Calculated properties

Within r²SCAN+U, orthorhombic CsAgNpCl₆ in Imma, no. 74 is found to have an atomic volume of 36 Å3/atom.
trigonal Rh₂Pt in P3̄m1, no. 164 was studied in DFT-r2SCAN, where its formation energy per atom equals 0.0 eV atom⁻¹.
cubic ScNbFe₄ in F4̄3m, no. 216 was studied in DFT-r2SCAN, where its shear modulus of elasticity equals 86.7 GPa, its modulus of elasticity equals 215 GPa, its Poisson's ratio σ equals 0.24, its calculated density equals 7.10 g/cc, its bulk modulus equals 136 GPa and its AU equals 0.12.
Within DFT-r2SCAN, orthorhombic Ag₅Au₂Ge in Pbam, no. 55 is found to have an electric field gradient Vzz at Ge of -0.86 ×10²¹ V/m², a η of the EFG at Ge of 0.11, a magnitude of the Ge quadrupole coupling constant of 4.10 MHz and a highest ν_NQR(Ge) of 0.683 MHz.
Within DFT-r2SCAN, tetragonal Ca₂NF in I4₁/amd, no. 141 is found to have a formation energy per atom of -2.3 eV atom⁻¹.
Within DFT-r2SCAN, cubic NbMn₄Zn in F4̄3m, no. 216 is found to have a magnitude of the Mn quadrupole coupling constant of 28.6 MHz, a highest ν_NQR(Mn) of 7.94 MHz, an electric field gradient Vzz at Zn of -0.61 ×10²¹ V/m², a η of the EFG at Zn of 0.00, a magnitude of the Zn quadrupole coupling constant of 1.80 MHz and a highest ν_NQR(Zn) of 0.541 MHz.
hexagonal BaGePoO₆ in P6̄c2, no. 188 was studied in r²SCAN shifted to the HSE06 gap, where its refractive index for 589 nm light polarised normal to the c axis equals 2.06 and its n (E ∥ c, λ = 589 nm) equals 1.93.
Within DFT-r2SCAN, triclinic RbNa₂AgF₈ in P1̄, no. 2 is found to have an atomic volume of 15 Å3/atom.